DFT results

At the DD-PBE0 + transition-state theory with r2SCAN prefactors level, H interstitial in amorphous In-Ga-Zn-O (In:Ga:Zn = 2:1:2) (realization no. 6 of the 161-atom cell) (remark: a learned potential made the glass; the activation energy is too high, to judge by measurements) shows an activation energy for defect diffusion (charge +1, 100–400 °C) of 1.17 eV and a log10 D0 (cm²/s), q = +1, 100–400 °C of -1.7. According to HSE06 + transition-state theory with r2SCAN prefactors, hydrogen interstitial defect in a-In-Mg-O, In/Mg = 5/1 (realization no. 5 of the 145-atom cell) (remark: a learned potential made the glass; the activation energy is too high, to judge by measurements on In-Ga-Zn oxides) has an activation energy for defect diffusion (charge +1, 100–400 °C) of 0.90 eV and a log10 D0 (cm²/s), q = +1, 100–400 °C of -2.6. At the HISS + transition-state theory with r2SCAN prefactors level, V_O in a-In-Ga-Zn-O (In:Ga:Zn = 4:1:1) (realization no. 5 of the 174-atom cell) (remark: a learned potential made the glass; not checked against measurements; a lower path may be missing) shows an activation energy for defect diffusion (charge +2, 100–400 °C) of 1.37 eV and a log10 D0 (cm²/s), q = +2, 100–400 °C of -2.4. According to r2SCAN + transition-state theory, H interstitial in low-density amorphous InGaZnO4 (5.24 g/cm³) (realization no. 2 of the 168-atom cell) (remark: a learned potential made the glass; the activation energy is too high, to judge by measurements) has an activation energy for defect diffusion (charge +1, 100–400 °C) of 0.83 eV. At the HISS + transition-state theory with r2SCAN prefactors level, hydrogen interstitial defect in a-Sn-Zn-O, Sn/Zn = 1/2 (realization no. 5 of the 154-atom cell) (remark: a learned potential made the glass; the activation energy is too high, to judge by measurements on In-Ga-Zn oxides) shows an activation energy for defect diffusion (charge +1, 100–400 °C) of 1.08 eV and a log10 D0 (cm²/s), q = +1, 100–400 °C of -1.5. At the r2SCAN + transition-state theory level, an O vacancy in amorphous Ga-Zn oxide (Ga:Zn = 1:5) (150-atom sample no. 6) (remark: a learned potential made the glass; not checked against measurements; corrected for the glass's own relaxation) shows an activation energy for defect diffusion (charge +2, 100–400 °C) of 1.58 eV and a log10 D0 (cm²/s), q = +2, 100–400 °C of 0.7. According to DD-PBE0 + transition-state theory with r2SCAN prefactors, H interstitial in amorphous In-Ga-Zn-O (In:Ga:Zn = 1:2:1) (realization no. 6 of the 171-atom cell) (remark: a learned potential made the glass; the activation energy is too high, to judge by measurements) has an activation energy for defect diffusion (charge +1, 100–400 °C) of 0.85 eV and a log10 D0 (cm²/s), q = +1, 100–400 °C of -2.7. According to HISS + transition-state theory with r2SCAN prefactors, hydrogen interstitial defect in a-In-Sn-O, In/Sn = 9/1 (realization no. 2 of the 153-atom cell) (remark: a learned potential made the glass; the activation energy is too high, to judge by measurements on In-Ga-Zn oxides) has an activation energy for defect diffusion (charge +1, 100–400 °C) of 1.06 eV and a log10 D0 (cm²/s), q = +1, 100–400 °C of -1.6. According to HSE06 (relaxed in HSE06) + transition-state theory with r2SCAN prefactors, interstitial H in amorphous In-Sn-Zn oxide (In:Sn:Zn = 1:1:1) (150-atom sample no. 3) (remark: a learned potential made the glass; the activation energy is too high, to judge by measurements on In-Ga-Zn oxides) has an activation energy for defect diffusion (charge +1, 100–400 °C) of 1.04 eV and a log10 D0 (cm²/s), q = +1, 100–400 °C of -3.0. At the r2SCAN + transition-state theory level, H interstitial in amorphous In-Al-Zn-O (In:Al:Zn = 3:1:2) (realization no. 1 of the 154-atom cell) (remark: a learned potential made the glass; the activation energy is too high, to judge by measurements on In-Ga-Zn oxides) shows an activation energy for defect diffusion (charge +1, 100–400 °C) of 1.27 eV and a log10 D0 (cm²/s), q = +1, 100–400 °C of -1.3. According to HISS + transition-state theory with r2SCAN prefactors, V_O in a-In-Ga-Zn-O (In:Ga:Zn = 5:1:6) (realization no. 7 of the 162-atom cell) (remark: a learned potential made the glass; not checked against measurements; corrected for the glass's own relaxation) has an activation energy for defect diffusion (charge +2, 100–400 °C) of 1.67 eV and a log10 D0 (cm²/s), q = +2, 100–400 °C of -0.3. At the HSE06 + transition-state theory with r2SCAN prefactors level, H interstitial in amorphous In-Ga-Zn-O (In:Ga:Zn = 10:1:1) (realization no. 2 of the 177-atom cell) (remark: a learned potential made the glass; the activation energy is too high, to judge by measurements) shows an activation energy for defect diffusion (charge +1, 100–400 °C) of 1.36 eV and a log10 D0 (cm²/s), q = +1, 100–400 °C of -1.2.